Computed values

HSE06+D3 run on KBNH5 in P21/c finished: atomic volume = 11 Å^3/atom
r2SCAN run on CrLaAsO in P4/nmm finished: bulk modulus = 78 GPa